According to rev-vdW-DF2, the band of the torsion of OH bonded to Si (one mode per cell) at the reacting site after the step O-H* + SiMe3(NMe2) → O-SiMe3* + HNMe2 on α-quartz SiO$_{2}$(0001) covered with geminal silanols at a density of 9.7 nm⁻² (1.4 nm² supercell) (remark: not checked against measurements; the product may have lower forms; less sure, as it couples to atoms that were held) has an infrared intensity (per cell, field normal to the surface) of 10 km/mol.

At the PBEsol level, the band of the N-H stretch of hydrogen-bonded NH2 bonded to Hf and Si (one mode per cell) at the reacting site before the step N-HfCl3* + NH3 → N-HfCl2(NH2)* + HCl (earlier: HfCl4 binds at N-H and loses Cl as HCl) on β-Si3N4(0001) with 6.0 NH2 and 6.0 NH per nm² (1.5 nm² cell) (remark: not checked against measurements) shows an infrared intensity (per cell, field normal to the surface) of 43 km/mol.